PBE predicts that LiPbBO3 (space group P3) has a calculated bandgap of 3.38 eV. r²SCAN gives marcasite-type FeP2 (space group Pnnm) a density ρ of 5.18 g cm⁻³, a formation energy with respect to competing phases of -37 meV atom⁻¹ and an E_coh of 4.25 eV per atom. In experiments on FeP2 (Pnnm), the density is 5.11 g/cm³ (loellingite, 298 K).